Computed values

According to DFT (r2SCAN), As substituting for Si at the Σ5 (001) twist grain boundary in diamond-cubic Si (substituting for Si 2.9 Å from the boundary plane, charge 0, one solute atom per 1.48 nm²) (remark: not checked against measurements; a carrier is delocalized, so it depends on the cell's size) has an energy of the segregated solute minus that of the solute on a substitutional site in bulk Si of -0.20 eV.